Relaxed structures from a DFT study of Mo on Mg's site in MgZnSe2 (P-4m2)

They can include metastable forms and reference structures, such as a clean host or a free molecule. Learned potentials proposed many of the starting structures, and made any amorphous part.

A periodic cell (Mg11MoSe24Zn12), relaxed in HSE06:
48
Lattice="-4.0806 -8.1612 -5.8158 4.0806 -8.1612 5.8158 -8.1612 4.0806 5.8158" pbc="T T T"
Zn -2.047 -10.196 -2.917
Zn -6.111 -6.126 -2.908
Zn -2.047 -6.123 -2.915
Se -2.046 -12.238 -1.534
Se -6.117 -8.165 -1.525
Se -2.037 -8.162 -1.524
Se -6.132 -4.084 -1.524
Se -2.052 -4.082 -1.532
Mg -4.08 -8.171 -0.002
Mo -12.24 -4.08 -0.001
Mg -8.173 -4.083 0.006
Mg -4.088 -4.086 -0.005
Se -0.005 -14.325 1.48
Se -4.082 -10.209 1.528
Se -0.001 -10.209 1.523
Se -8.162 -6.125 1.518
Se -4.077 -6.127 1.516
Se 0.005 -6.111 1.518
Se -8.163 -2.041 1.521
Se -4.08 -2.048 1.517
Se -0.005 -1.992 1.478
Zn -6.129 -10.199 2.908
Zn -2.041 -10.203 2.909
Zn -6.119 -6.122 2.904
Zn -2.037 -6.12 2.903
Zn -6.12 -2.042 2.903
Zn -2.038 -2.037 2.901
Se -6.172 -12.239 4.32
Se -6.113 -8.159 4.294
Se -2.022 -8.16 4.292
Se 2.088 -8.159 4.325
Se -6.119 -4.082 4.292
Se -2.032 -4.079 4.285
Se -6.12 0.002 4.286
Mg -8.162 -8.162 5.797
Mg -4.068 -8.166 5.81
Mg 0.011 -8.161 5.83
Mg -8.158 -4.081 5.817
Mg -4.073 -4.081 5.808
Mg 0.002 -4.083 5.814
Mg -8.166 0.006 5.794
Mg -4.081 0 5.808
Se -4.081 -6.124 7.328
Se 0.001 -6.118 7.341
Se -4.08 -2.041 7.329
Zn -6.116 -6.115 8.718
Zn -2.046 -6.114 8.718
Zn -6.116 -2.043 8.72

A periodic cell (Mg11MoSe24Zn12, net moment 4 μB), relaxed in HSE06:
48
Lattice="-4.0806 -8.1612 -5.8158 4.0806 -8.1612 5.8158 -8.1612 4.0806 5.8158" pbc="T T T"
Zn -2.067 -10.192 -2.885
Zn -6.08 -6.144 -2.909
Se -2.038 -12.281 -1.541
Se -6.139 -8.153 -1.485
Se -2.017 -8.167 -1.487
Se -6.136 -4.096 -1.525
Se -2.042 -4.071 -1.485
Mg 0.016 -8.173 0.028
Mg -8.194 -8.127 0.004
Mg -4.074 -8.137 -0.006
Mg -8.21 -4.059 -0.021
Mg -4.101 -4.075 0.01
Mg -0.01 -4.013 0.034
Se -0.018 -10.269 1.471
Se -4.044 -10.193 1.477
Se -8.204 -6.088 1.521
Se -4.095 -6.112 1.53
Se -0.001 -6.104 1.514
Se -8.143 -2.027 1.512
Se -4.099 -2.036 1.536
Se 0.119 -14.326 1.585
Se -0.101 -1.998 1.615
Zn -6.1 -10.126 2.814
Zn -2.029 -10.22 2.901
Zn -6.148 -6.091 2.901
Zn -2.042 -6.133 2.902
Zn -6.13 -2.006 2.922
Zn -2.124 -2.057 2.993
Zn -10.106 -2.035 2.982
Se -6.136 -12.135 4.207
Se 2.05 -8.268 4.203
Se -2.002 -8.178 4.279
Se -6.112 -8.142 4.268
Se -6.13 -4.057 4.295
Se -2.048 -4.118 4.325
Se -6.148 0.054 4.299
Mg -8.149 -8.249 5.787
Mg -4.059 -8.171 5.777
Mg 0.053 -8.18 5.803
Mg -4.095 -4.09 5.815
Mg 0.015 -4.094 5.81
Se -4.068 -6.144 7.304
Se 0.039 -6.133 7.33
Se -4.09 -2.027 7.298
Zn -6.134 -6.21 8.64
Zn -2.033 -6.078 8.701
Zn -6.112 -2.082 8.705
Mo -4.087 -4.091 11.618

A periodic cell (Mg11MoSe24Zn12, charge +4), relaxed in DD-RSH-CAM with forces of up to 0.12 eV/Å left:
48
Lattice="-4.0806 -8.1612 -5.8158 4.0806 -8.1612 5.8158 -8.1612 4.0806 5.8158" pbc="T T T"
Zn -6.376 -6.155 -2.749
Se -2.099 -12.208 -1.488
Se -6.075 -8.191 -1.507
Se -2.049 -8.177 -1.467
Se -6.167 -4.09 -1.525
Se -2.115 -4.14 -1.511
Mg -4.151 -12.166 0.006
Mg -4.152 -4.153 0.011
Mo -0.01 -0.006 0.008
Mg -4.073 -8.177 0.06
Mg -8.08 -4.081 0.113
Se -0.022 -14.469 1.399
Se -4.116 -2.068 1.439
Se 0.014 -1.883 1.375
Se -0.023 -10.218 1.529
Se -8.114 -6.167 1.479
Se -4.074 -6.144 1.522
Se 0.006 -6.104 1.512
Se -8.142 -1.984 1.459
Se -4.073 -10.209 1.569
Zn -6.12 -9.893 2.785
Zn -6.079 -6.084 2.917
Zn -2.048 -6.115 2.89
Zn -6.123 -2.075 2.888
Zn -2.041 -10.181 2.955
Zn -9.942 -6.087 3.026
Zn -9.959 -2.105 3.021
Zn -2.298 -2.038 3.002
Se -1.947 -8.134 4.289
Se -6.14 -4.067 4.298
Se -2.022 -4.07 4.256
Se -6.1 -0.043 4.328
Se 2.242 -8.172 4.418
Se -6.103 -8.103 4.37
Se -6.321 -12.234 4.453
Mg -8.183 -8.081 5.74
Mg -4.077 -4.069 5.728
Mg -8.188 -0.097 5.703
Mg -3.996 -8.117 5.762
Mg -8.126 -4.084 5.837
Mg -4.048 -0.038 5.804
Mg -0.052 -8.137 5.909
Se -4.077 -6.073 7.287
Se -0.044 -6.056 7.314
Se -4.049 -2.083 7.314
Zn -6.106 -6.416 8.527
Zn -6.09 -1.765 8.539
Zn -2.086 -6.381 8.594

A periodic cell (Mg11MoSe24Zn12, charge +3, net moment 1 μB), relaxed in DD-RSH-CAM:
48
Lattice="-4.0806 -8.1612 -5.8158 4.0806 -8.1612 5.8158 -8.1612 4.0806 5.8158" pbc="T T T"
Zn -6.3 -6.159 -2.817
Se -2.08 -12.202 -1.493
Se -6.092 -8.188 -1.509
Se -2.045 -8.173 -1.473
Se -6.171 -4.1 -1.532
Se -2.102 -4.138 -1.515
Mg -4.132 -12.183 0.004
Mg -4.081 -8.178 0.047
Mg -4.145 -4.137 0.001
Mo -0.007 -0.004 0
Mg -8.119 -4.087 0.075
Se -0.016 -14.451 1.45
Se -4.111 -2.061 1.449
Se 0.003 -1.893 1.431
Se -0.004 -10.219 1.535
Se -8.124 -6.152 1.485
Se -4.073 -6.138 1.515
Se 0.02 -6.101 1.521
Se -8.144 -2.008 1.464
Se -4.087 -10.209 1.562
Zn -2.044 -10.19 2.937
Zn -6.131 -10.003 2.854
Zn -6.088 -6.093 2.915
Zn -2.044 -6.111 2.892
Zn -6.122 -2.067 2.893
Zn -2.214 -2.033 2.948
Zn -10.024 -6.084 2.974
Zn -10.036 -2.1 2.968
Se -1.958 -8.141 4.289
Se -6.133 -4.071 4.303
Se -2.023 -4.062 4.262
Se -6.108 -0.034 4.32
Se -6.3 -12.235 4.368
Se 2.22 -8.165 4.351
Se -6.098 -8.114 4.356
Mg -8.182 -0.076 5.724
Mg -8.167 -8.096 5.755
Mg -4.007 -8.132 5.779
Mg -8.132 -4.083 5.835
Mg -4.074 -4.067 5.75
Mg -4.062 -0.026 5.806
Mg -0.031 -8.141 5.887
Se -4.076 -6.088 7.293
Se -0.046 -6.071 7.317
Se -4.055 -2.066 7.317
Zn -6.094 -6.315 8.612
Zn -6.084 -1.857 8.622
Zn -2.086 -6.283 8.659

A periodic cell (Mg11MoSe24Zn12, charge +2, net moment 2 μB), relaxed in DD-RSH-CAM:
48
Lattice="-4.0806 -8.1612 -5.8158 4.0806 -8.1612 5.8158 -8.1612 4.0806 5.8158" pbc="T T T"
Zn -6.223 -6.154 -2.862
Se -2.07 -12.208 -1.508
Se -6.104 -8.176 -1.506
Se -2.045 -8.168 -1.483
Se -6.147 -4.101 -1.532
Se -2.08 -4.12 -1.523
Mg -4.112 -12.204 0.002
Mg -4.083 -8.178 0.034
Mg -8.13 -4.091 0.045
Mg -4.119 -4.119 -0.004
Mo -0.004 -0.001 0.002
Se -0.012 -14.367 1.437
Se -0.001 -1.962 1.428
Se -4.091 -10.213 1.55
Se 0.004 -10.208 1.532
Se -8.139 -6.142 1.493
Se -4.073 -6.133 1.507
Se 0.022 -6.112 1.522
Se -4.099 -2.058 1.469
Se -8.15 -2.026 1.478
Zn -2.043 -10.193 2.928
Zn -6.141 -10.086 2.88
Zn -10.1 -6.086 2.935
Zn -6.097 -6.106 2.91
Zn -2.042 -6.116 2.896
Zn -10.104 -2.087 2.935
Zn -6.12 -2.063 2.899
Zn -2.145 -2.026 2.926
Se -6.106 -8.134 4.334
Se -1.989 -8.148 4.301
Se -6.128 -4.079 4.306
Se -2.023 -4.062 4.27
Se -6.113 -0.022 4.31
Se -6.222 -12.239 4.373
Se 2.138 -8.159 4.365
Mg -8.173 -0.057 5.749
Mg -8.166 -8.107 5.767
Mg -4.037 -8.148 5.793
Mg -8.141 -4.083 5.828
Mg -4.072 -4.071 5.768
Mg -4.071 -0.014 5.807
Mg -0.023 -8.146 5.87
Se -4.077 -6.101 7.296
Se -0.035 -6.083 7.327
Se -4.067 -2.055 7.31
Zn -6.092 -6.226 8.663
Zn -2.08 -6.216 8.69
Zn -6.085 -1.934 8.669

A periodic cell (Mg11MoSe24Zn12, charge +1, net moment 3 μB), relaxed in DD-RSH-CAM:
48
Lattice="-4.0806 -8.1612 -5.8158 4.0806 -8.1612 5.8158 -8.1612 4.0806 5.8158" pbc="T T T"
Zn -6.174 -6.135 -2.838
Se -2.031 -12.259 -1.495
Se -6.125 -8.162 -1.465
Se -6.174 -4.082 -1.487
Se -2.064 -4.065 -1.483
Se -2.028 -8.162 -1.435
Mg -4.079 -12.236 -0.001
Mg -4.085 -8.167 0.044
Mg -8.235 -4.08 0.008
Mg -4.121 -4.089 0.014
Mg -0.008 -4.02 -0.006
Se -4.078 -10.222 1.527
Se -0.007 -10.246 1.493
Se -8.175 -6.114 1.506
Se -4.085 -6.119 1.52
Se 0.003 -6.078 1.488
Se -8.172 -2.034 1.491
Se -4.077 -2.028 1.492
Se 0.033 -14.356 1.602
Se 0.028 -1.939 1.565
Zn -2.031 -10.213 2.916
Zn -6.147 -10.148 2.852
Zn -6.127 -6.115 2.909
Zn -2.034 -6.117 2.895
Zn -6.127 -2.041 2.891
Zn -10.127 -6.099 2.991
Zn -10.112 -2.055 3.001
Zn -2.096 -2.017 2.951
Se 2.111 -8.183 4.189
Se -6.237 -12.259 4.256
Se -6.119 -8.17 4.305
Se -1.977 -8.161 4.288
Se -6.129 -4.073 4.295
Se -2.015 -4.076 4.29
Se -6.144 0.008 4.295
Mg -8.144 -8.217 5.816
Mg -4.042 -8.186 5.76
Mg 0.055 -8.162 5.796
Mo 4.035 -8.138 5.814
Mg -8.127 -4.081 5.847
Mg -4.075 -4.079 5.763
Mg -4.112 0.023 5.804
Se -4.073 -6.136 7.242
Se 0.018 -6.124 7.308
Se -4.078 -2.037 7.265
Zn -6.096 -6.215 8.625
Zn -2.061 -6.186 8.642
Zn -6.101 -1.973 8.641

A periodic cell (Mg11MoSe24Zn12, net moment 2 μB), relaxed in DD-RSH-CAM with forces of up to 0.13 eV/Å left:
48
Lattice="-4.0806 -8.1612 -5.8158 4.0806 -8.1612 5.8158 -8.1612 4.0806 5.8158" pbc="T T T"
Zn -6.12 -6.113 -2.866
Se -2.028 -12.27 -1.506
Se -6.121 -8.16 -1.48
Se -6.162 -4.074 -1.472
Se -2.05 -4.049 -1.487
Se -2.023 -8.165 -1.449
Mg -4.066 -12.249 0.001
Mg -4.083 -8.169 0.029
Mg -8.237 -4.083 0.015
Mg -4.101 -4.073 0.01
Se -4.083 -10.221 1.516
Se -0.025 -10.249 1.466
Se -8.16 -6.121 1.516
Se -4.08 -6.117 1.513
Se -0.013 -6.075 1.464
Se -8.158 -2.037 1.508
Se -4.058 -2.025 1.506
Se 0.055 -1.964 1.534
Se 0.054 -14.302 1.611
Zn -6.133 -10.23 2.902
Zn -2.034 -10.222 2.909
Zn -6.12 -6.126 2.913
Zn -2.028 -6.116 2.895
Zn -6.111 -2.036 2.897
Zn -2.017 -2.024 2.916
Zn -10.161 -6.112 2.961
Zn -10.142 -2.038 2.986
Se 1.968 -8.196 4.14
Se -6.204 -12.268 4.32
Se -6.117 -8.184 4.3
Se -2.014 -8.165 4.284
Se -6.117 -4.078 4.301
Se -2.015 -4.077 4.298
Se -6.125 0.009 4.295
Mg -8.148 -8.233 5.816
Mg -4.059 -8.188 5.778
Mg 0.026 -8.159 5.793
Mo 3.921 -8.106 5.808
Mg -8.135 -4.082 5.838
Mg -4.067 -4.079 5.784
Mg -4.096 0.017 5.809
Mg -8.156 0.082 5.807
Se -4.058 -6.138 7.26
Se 0.025 -6.128 7.318
Se -4.072 -2.038 7.285
Zn -6.117 -6.186 8.619
Zn -6.126 -2.006 8.648
Zn -2.04 -6.124 8.695

A periodic cell (Mg11MoSe24Zn12, net moment 4 μB), relaxed in DD-RSH-CAM:
48
Lattice="-4.0806 -8.1612 -5.8158 4.0806 -8.1612 5.8158 -8.1612 4.0806 5.8158" pbc="T T T"
Zn -6.133 -6.113 -2.865
Se -2.027 -12.273 -1.514
Se -6.126 -8.155 -1.477
Se -2.016 -8.16 -1.467
Se -6.137 -4.069 -1.475
Se -2.037 -4.051 -1.496
Mg -4.066 -12.252 -0.003
Mg -4.075 -8.157 0.012
Mg -8.215 -4.078 -0.003
Mg -4.085 -4.075 0.008
Se -4.063 -10.206 1.49
Se -0.025 -10.248 1.465
Se -8.163 -6.114 1.512
Se -4.082 -6.117 1.513
Se -0.017 -6.069 1.462
Se -8.159 -2.042 1.509
Se -4.072 -2.032 1.512
Se 0.03 -14.312 1.61
Se 0.015 -1.979 1.584
Zn -6.11 -10.218 2.876
Zn -2.037 -10.213 2.912
Zn -6.122 -6.13 2.914
Zn -2.033 -6.12 2.901
Zn -6.116 -2.036 2.907
Zn -2.054 -2.026 2.938
Zn -10.159 -6.112 2.957
Zn -10.144 -2.039 2.969
Se 1.945 -8.183 4.154
Se -6.125 -12.249 4.258
Se -6.126 -8.189 4.297
Se -2.034 -8.163 4.297
Se -6.115 -4.082 4.305
Se -2.026 -4.086 4.309
Se -6.123 0.019 4.296
Mg -8.154 -8.231 5.816
Mg -4.076 -8.184 5.788
Mg 0.027 -8.171 5.796
Mo 3.938 -8.134 5.833
Mg -8.134 -4.079 5.836
Mg -4.071 -4.088 5.799
Mg -4.094 0.013 5.816
Mg -8.154 0.085 5.812
Se -4.066 -6.14 7.283
Se 0.033 -6.137 7.304
Se -4.072 -2.042 7.292
Zn -6.124 -6.173 8.633
Zn -6.129 -2.016 8.648
Zn -2.023 -6.118 8.684

A periodic cell (Mg11MoSe24Zn12, charge -1, net moment 5 μB), relaxed in DD-RSH-CAM:
48
Lattice="-4.0806 -8.1612 -5.8158 4.0806 -8.1612 5.8158 -8.1612 4.0806 5.8158" pbc="T T T"
Zn -2.055 -10.218 -2.875
Zn -6.112 -6.093 -2.865
Zn -2.032 -6.092 -2.854
Se -2.023 -12.288 -1.514
Se -6.132 -8.154 -1.478
Se -2.023 -8.16 -1.492
Se -2.033 -4.036 -1.479
Se -6.147 -4.053 -1.443
Mg -4.053 -12.264 -0.001
Mg 0.003 -8.172 0.012
Mg -8.18 -8.14 0.001
Mg -4.07 -8.148 -0.009
Mg -8.241 -4.065 0.007
Mg -4.078 -4.062 0.016
Mg 0 -3.977 0.012
Se -0.024 -10.261 1.429
Se -0.028 -6.086 1.439
Se -4.051 -10.197 1.471
Se -8.176 -6.108 1.518
Se -4.08 -6.115 1.513
Se -8.172 -2.029 1.522
Se -4.067 -2.031 1.533
Se 0.015 -14.225 1.641
Se 0.008 -2.045 1.589
Zn -6.105 -10.227 2.871
Zn -2.017 -10.221 2.899
Zn -6.131 -6.123 2.907
Zn -2.019 -6.134 2.908
Zn -6.124 -2.025 2.909
Zn -2.014 -2.049 2.937
Se 1.957 -8.184 4.148
Se -6.082 -12.248 4.223
Se -6.116 -8.184 4.283
Se -2.018 -8.178 4.311
Se -6.12 -4.078 4.309
Se -2.041 -4.108 4.339
Se -6.131 0.021 4.301
Mg -8.152 -8.284 5.8
Mg -4.074 -8.182 5.786
Mg 0.082 -8.181 5.793
Mo 4.009 -8.091 5.783
Mg -4.084 -4.093 5.827
Se -4.077 -6.153 7.292
Se 0.041 -6.151 7.304
Se -4.083 -2.031 7.292
Zn -6.151 -6.147 8.657
Zn -2.018 -6.109 8.684
Zn -6.151 -2.051 8.669

A periodic cell (Mg11MoSe24Zn12, charge -2, net moment 4 μB), relaxed in DD-RSH-CAM:
48
Lattice="-4.0806 -8.1612 -5.8158 4.0806 -8.1612 5.8158 -8.1612 4.0806 5.8158" pbc="T T T"
Zn -6.137 -7.076 -3.743
Zn -2.034 -10.2 -2.887
Se -6.183 -4.175 -1.555
Se -2.04 -12.271 -1.495
Se -6.115 -8.206 -1.477
Se -1.98 -8.166 -1.456
Se -2.016 -4.04 -1.411
Mg -8.181 -4.047 -0.066
Mg -4.192 -4.043 -0.056
Mg -4.078 -12.228 0.044
Mg -8.147 -8.11 -0.015
Mg -4.069 -8.135 -0.014
Mg 0.021 -3.952 0.07
Se -0.094 -10.251 1.428
Se -4.073 -10.165 1.519
Se -8.149 -6.08 1.514
Se -4.056 -6.089 1.497
Se -0.022 -6.064 1.475
Se -8.062 -2.039 1.52
Se -4.037 -2.034 1.508
Se 0.051 -1.933 1.54
Se 0.214 -14.079 1.743
Zn 1.945 -10.348 2.787
Zn -6.118 -10.235 2.93
Zn -2.025 -6.173 2.938
Zn -6.094 -6.097 2.896
Zn -1.977 -2.068 2.911
Zn -6.039 -2.003 2.913
Zn -2.044 -10.279 3.002
Zn -10.014 -2.008 3.008
Se 1.931 -8.253 4.023
Se -6.079 -8.141 4.29
Se -6.093 -4.059 4.33
Se -2.029 -4.116 4.32
Se -6.133 0.04 4.334
Se -6.298 -12.157 4.441
Se -1.925 -8.186 4.356
Mg -8.129 -8.275 5.796
Mg -4.011 -8.186 5.787
Mg -4.055 -4.083 5.841
Mg 0.251 -8.062 5.896
Mo 3.643 -7.788 5.897
Mg -8.121 -4.073 5.865
Se -4.134 -6.157 7.29
Se -4.068 -2.005 7.299
Se -0.223 -6.026 7.391
Zn -6.126 -2.036 8.688
Zn -2.184 -5.992 8.827

A periodic cell (Mg11MoSe24Zn12), relaxed in DD-RSH-CAM with forces of up to 0.15 eV/Å left:
48
Lattice="-4.0806 -8.1612 -5.8158 4.0806 -8.1612 5.8158 -8.1612 4.0806 5.8158" pbc="T T T"
Zn -6.118 -6.126 -2.907
Se -2.046 -12.236 -1.516
Se -6.12 -8.166 -1.504
Se -2.038 -8.162 -1.503
Se -6.125 -4.086 -1.51
Se -2.052 -4.085 -1.514
Mg -4.079 -8.168 0
Mg -8.161 -4.083 0.004
Mg -4.086 -4.085 -0.002
Se -0.001 -14.29 1.485
Se -4.08 -10.208 1.508
Se -0.002 -10.201 1.507
Se -8.158 -6.125 1.502
Se -4.079 -6.125 1.501
Se 0.003 -6.119 1.504
Se -8.16 -2.039 1.501
Se -4.085 -2.047 1.505
Se -0.002 -2.028 1.483
Zn -6.125 -10.197 2.903
Zn -2.041 -10.202 2.91
Zn -10.201 -6.116 2.902
Zn -6.118 -6.12 2.904
Zn -2.039 -6.121 2.903
Zn -10.201 -2.044 2.905
Zn -6.123 -2.044 2.906
Zn -2.042 -2.039 2.904
Se -6.141 -12.238 4.32
Se -6.114 -8.158 4.306
Se -2.029 -8.16 4.306
Se 2.055 -8.16 4.314
Se -6.12 -4.083 4.309
Se -2.033 -4.08 4.303
Se -6.119 -0.001 4.302
Mg -4.073 -8.166 5.809
Mg 0.002 -8.162 5.827
Mo 4.076 -8.16 5.815
Mg -8.161 -8.15 5.799
Mg -8.158 -4.081 5.814
Mg -4.076 -4.08 5.807
Mg 0.003 -4.082 5.814
Mg -8.164 -0.007 5.796
Mg -4.083 0.001 5.809
Se -4.079 -6.123 7.308
Se -0.003 -6.117 7.325
Se -4.077 -2.04 7.31
Zn -6.116 -6.122 8.713
Zn -2.046 -6.119 8.718
Zn -6.115 -2.036 8.714

A periodic cell (Mg11MoSe24Zn12, net moment 4 μB), relaxed in DD-RSH-CAM with forces of up to 0.12 eV/Å left:
48
Lattice="-4.0806 -8.1612 -5.8158 4.0806 -8.1612 5.8158 -8.1612 4.0806 5.8158" pbc="T T T"
Zn -2.065 -10.191 -2.879
Zn -6.078 -6.144 -2.912
Se -2.035 -12.283 -1.527
Se -2.018 -8.166 -1.465
Se -6.14 -8.147 -1.464
Se -6.133 -4.096 -1.514
Se -2.042 -4.072 -1.463
Mg 0.018 -8.172 0.033
Mg -8.198 -8.123 0.008
Mg -4.075 -8.133 -0.002
Mg -8.203 -4.057 -0.024
Mg -4.104 -4.072 0.014
Mg -0.009 -4.013 0.041
Se -0.017 -10.269 1.455
Se -4.044 -10.197 1.457
Se -8.207 -6.084 1.509
Se -4.1 -6.108 1.518
Se -0.003 -6.106 1.502
Se -8.139 -2.026 1.495
Se -4.1 -2.032 1.522
Se 0.131 -14.319 1.579
Se -0.108 -2.006 1.614
Zn -6.1 -10.124 2.805
Zn -2.031 -10.223 2.895
Zn -6.152 -6.089 2.903
Zn -2.046 -6.131 2.901
Zn -6.13 -2.003 2.925
Zn -2.132 -2.053 3.003
Zn -10.092 -2.035 2.99
Se -6.124 -12.129 4.214
Se 2.039 -8.281 4.21
Se -2.006 -8.18 4.285
Se -6.114 -8.143 4.278
Se -6.13 -4.055 4.311
Se -2.047 -4.119 4.34
Se -6.15 0.057 4.315
Mg -8.148 -8.249 5.789
Mg -4.062 -8.173 5.771
Mg 0.044 -8.183 5.795
Mg -4.094 -4.091 5.813
Mg 0.017 -4.097 5.806
Se -4.064 -6.146 7.283
Se 0.042 -6.135 7.312
Se -4.096 -2.028 7.279
Zn -6.132 -6.22 8.633
Zn -2.028 -6.076 8.698
Zn -6.115 -2.088 8.706
Mo -4.087 -4.092 11.612
